DFT results

| formula | system | method | remark | work function with the adsorbate present [eV] |
|---|---|---|---|---|
| clean Cu(111) | reacted CdMe2 (split into CH3Cd (on Cu) and CH3 (on Cu)), coverage 1.14 per nm² | r2SCAN on r2SCAN+rVV10 geometries | other products may be lower | 4.57 |